SrMg2SnGe in P4/mmm, tetragonal, 2 + 2 superlattice | PET-OMat-S (machine-learned potential) | bulk modulus: 40 GPa
MgTaAu2 in P4/mmm, tetragonal | PBEsol | bulk modulus: 139 GPa
Mn4Al2InGa in P4/mmm, 1 + 1 superlattice | rVV10 | bulk modulus: 126 GPa
HfTiPd2Ni2Al2 in Pmn21, orthorhombic, 2 + 2 superlattice | MACE-MPA-0 (machine-learned potential) (remark: doubtful: it relaxed to a cell whose proportions differ from the given one's by over 8%) | bulk modulus: 147 GPa
YLuNb2O8 in C2, 1 + 1 superlattice | MACE-MPA-0+D3(BJ) (machine-learned potential) | bulk modulus: 153 GPa
Y2CSe in R3m, rhombohedral | PET-OMat-S+D3(BJ) (machine-learned potential) | bulk modulus: 98 GPa
Ca3MgC in Pm-3m, cubic | PBEsol | bulk modulus: 39 GPa
LiCoIrSi in F-43m, cubic, 1 + 1 superlattice | PBEsol | bulk modulus: 219 GPa
MgAl2Se4 in I-4, tetragonal | PET-OMAD-S (machine-learned potential) | bulk modulus: 35 GPa
Mg4NiPdAl2 in P-6m2, 1 + 1 superlattice | EAM (force field) | bulk modulus: 64 GPa
Sc6Ru4FeCo in Pmmm, orthorhombic, 1 + 1 superlattice | PET-OMat-S (machine-learned potential) | bulk modulus: 111 GPa
TiRhCu4 in F-43m, cubic | PBEsol | bulk modulus: 189 GPa
CaMgPb2P4 in I-4, tetragonal, 1 + 1 superlattice | PET-OMAD-S+D3(BJ) (machine-learned potential) | bulk modulus: 49 GPa
MnIr2Co in P4/mmm | r²SCAN+rVV10 (remark: doubtful) | bulk modulus: 232 GPa
Mn3Co in P-6m2, hexagonal | MACE-MPA-0 (machine-learned potential) | bulk modulus: 205 GPa
MoAsP in Pca21, orthorhombic, 2 + 2 superlattice | PET-OMAD-S (machine-learned potential) | bulk modulus: 164 GPa
SiGeSe2S2 in P21, monoclinic, 2 + 2 superlattice | PET-MAD-S 1.6+D3(BJ) (machine-learned potential) | bulk modulus: 17 GPa
PtGaSi in P4/nmm, tetragonal | SevenNet-l3i5 (machine-learned potential) | bulk modulus: 111 GPa
Pt2Mo-type VNi2 in Immm | HSE06 | bulk modulus: 236 GPa
Mo2Ag2CuAl3 in P4mm, tetragonal | PET-MAD-S 1.6 (machine-learned potential) | bulk modulus: 150 GPa
AlB2 in P6/mmm, hexagonal | LDA | bulk modulus: 194 GPa; vs measured: bulk modulus = 170 GPa
orthorhombic SiS2 | r²SCAN+D3(BJ) | bulk modulus: 17 GPa
HfBiSb in Pma2, orthorhombic, 2 + 2 superlattice | r2SCAN | bulk modulus: 85 GPa
Ti2Cu3Ag3 in P21/m, monoclinic, 2 + 2 superlattice | EAM (force field) | bulk modulus: 114 GPa
AlAg in P-3m1, trigonal, 2 + 2 superlattice | r2SCAN | bulk modulus: 99 GPa
Zr2CN in Pmmn, orthorhombic, 2 + 2 superlattice | r2SCAN | bulk modulus: 246 GPa
MgZnSn2Sb4 in P2221, orthorhombic, 2 + 2 superlattice | SevenNet-0 (machine-learned potential) | bulk modulus: 41 GPa
Cd4CoCu3 in P4/mmm, tetragonal | LDA | bulk modulus: 132 GPa
Pd5Sn in Cmmm, orthorhombic | SevenNet-l3i5 (machine-learned potential) | bulk modulus: 146 GPa
Co4Fe2AlGa in Pmmn, orthorhombic, 2 + 2 superlattice | PBEsol | bulk modulus: 213 GPa
TiIr2 in C2/m | MACE-MPA-0 (machine-learned potential) | bulk modulus: 270 GPa
Zr2Ti2Mn3Rh in P4mm, tetragonal, 2 + 2 superlattice | PET-OMat-S (machine-learned potential) (remark: doubtful: it relaxed to a cell whose proportions differ from the given one's by over 8%) | bulk modulus: 148 GPa